* diamond cubic silicon in Fd-3m, gold on a lattice site, defect charge -1, conc. 1E20 cm-3, temp. 300 K, relaxation-time approx., w/o free-carrier scattering: HSE06 (partly with r²SCAN force constants) + T-matrix and Boltzmann transport (remark: the same calculation in r2SCAN missed its lab check on dopants that give free carriers; rough, as its electronic state depends on the k-points; the force constants are rough) phonon frequency at 50% thermal conductivity accumulation 3.6 THz, MFP below which phonons contribute 50% of the lattice thermal conductivity 57 nm